First-principles data

Q: What does HSE06 give for an indium-for-vanadium substitution (In_V) (site 3 of 3) in V5S8 [C2/m, monoclinic] (1 in 10)?
A: The electron spin polarization in an energy window around EF is 98.92 %, the net spin magnetization integrated over the cell is 16 μ_B and the largest on-site spin moment is 1.905 μ_B.

Q: What does r2SCAN give for AgIrLa2 [R-3m, rhombohedral]?
A: The Fermi-surface average of vF is 4.001 10⁵ m/s.